Computed values

Q: What does r2SCAN+D3(BJ) give for the Al_{Ge} defect (9-fold site) in Pd2Sc3Ge4 (space group C2/m, #12) (1 out of 12)?
A: The average DOS within approximately ±0.4 eV of the Fermi level is 0.414 states/eV per atom.